Calculated properties

According to GGA-PBEsol, a gold-for-germanium substitution (Au_{Ge}) in germanium disulfide (GeS₂) (space group I4̄2d) (1 of 10 replaced) has a total magnetization of the cell of 1 μB and a largest local spin magnetic moment μ_spin of 0.096 μB.
At the HSE12 level, a neutral Ni vacancy in SrMg11Ni (space group C2/m) (52-atom cell) shows a D(E) averaged from about 0.4 eV below to about 0.4 eV above EF of 0.425 states/eV per atom.
At the r²SCAN level, a neutral Sr vacancy (site 3 of 3) in BaSr7Ti8O24 (space group Pm-3m) (40-atom cell) shows an average outward breathing displacement of the defect's nearest neighbours of 0.075 angstrom and a greatest distance moved by any host atom of 0.075 angstrom.
At the r2SCAN+rVV10 level, Zr₆MnZn₅ (space group Immm) shows a D(E) averaged from about 0.4 eV below to about 0.4 eV above EF of 0.522 states/eV per atom.
At the rev-vdW-DF2 level, FrSeO2F (space group P21/m) shows a calculated min. direct gap of 3.925 eV.
At the BEEF-vdW level, a hafnium-for-titanium substitution (Hf_{Ti}) in Heusler TiPd₂Al (1 of 8 replaced) shows a substitution energy E_sub of -0.24 eV.
According to r²SCAN, Pt₇Ag₅ (space group Cm) has a unit cell dimension a of 9.328 angstrom, a b lattice parameter of 2.786 angstrom and a c of 14.94 angstrom.
At the GGA-PBEsol level, Pd₃TeS₂ (space group R32) shows a mean atomic volume of 17.6 A^3/atom.
At the r²SCAN level, Mg₂ZnO₃ (space group C2/c) shows a calculated band gap Eg of 3.41 eV.
According to CAM-B3LYP, SrAl₂Te₄ (space group I422) has a calculated largest spacing between adjacent energy levels near the Fermi level of 4.678 eV and a calculated HOMO-LUMO gap of 4.678 eV.
At the LDA level, a WCr(001) slab (space group Imma) (thickness t = 12.8 Å) shows a vacuum work function of 5.09 eV.
At the r²SCAN level, an antimony-for-lead substitution (Sb_{Pb}) (site 2 of 3) in Pb₄SeTe₃ (space group Pmmm) (1 of 16 replaced) (remark: doubtful) shows a substitution energy E_sub of 1.54 eV.
At the HSEsol level, an Ir₃Rh(0001) slab (space group P6₃/mmc) (thickness t = 6.6 Å) shows a calculated band gap Eg of 0.00 eV.
At the HSE06 level, CdZnSeTe (space group R3m) shows a calculated largest spacing between adjacent energy levels near the Fermi level of 0.841 eV and a calculated HOMO-LUMO gap of 0.841 eV.
According to GW (G0W0@r2SCAN), SnZnTe₂ (space group P6₃mc) has a calculated band gap Eg of 0.62 eV.
At the LDA level, an aluminum-for-gallium substitution (Al_{Ga}) (4-fold site) in Sr₂Ni₄Ga₃Sn (space group C222) (1 of 9 replaced) shows a D(E) averaged from about 0.4 eV below to about 0.4 eV above EF of 0.592 states/eV per atom.
According to r²SCAN, Fe₂Pt₂PdMn₂Ni (space group C2/m) (remark: doubtful: it relaxed to a cell whose proportions differ from the given one's by over 8%) has a D(E) averaged from about 0.4 eV below to about 0.4 eV above EF of 0.561 states/eV per atom, a spin polarisation of the electronic states near the Fermi level of -55.26 %, a largest local spin magnetic moment μ_spin of 4.015 μB and an E_mix (ref. Fe₂Pt₂PdNi₃ and Fe₂Pt₂PdMn₃, both C2/m) of -62.47 meV per atom.
At the GGA-PBEsol level, a (110) slab of cadmium polonide (CdPo) (space group F4̄3m) (thickness t = 11.8 Å) shows a surface energy σ of 0.22 J/m^2.
According to r²SCAN, a two-dimensional structure of TiSnPtSe₆ (space group P312) (thickness 1 layer) has an IP of 5.91 eV.
According to r²SCAN, Pd₆CuGa₅ (space group P2/m) has a ΔEf of -0.54 eV per atom.
According to MACE-MPA-0 (machine-learned potential), Pd₃Sn₄ (space group C2/m) has a mean atomic volume of 22.1 A^3/atom.
At the r2SCAN+D3(BJ) level, a GaAlAsSb(010) slab (space group Cm) (thickness t = 13.3 Å) shows a surface energy σ of 0.64 J/m^2.
According to LDA+SOC, FeCoPt₂O₆ (space group Cmmm) has a D(E) averaged from about 0.4 eV below to about 0.4 eV above EF of 0.595 states/eV per atom, a largest local spin magnetic moment μ_spin of 3.646 μB and a magnitude of the largest atomic orbital magnetic moment of 0.134 μB.
At the r²SCAN level, H₂NiSeO₅ (space group C2/c) shows a largest local spin magnetic moment μ_spin of 1.702 μB and an optical transition energy (median) of 9.837 eV.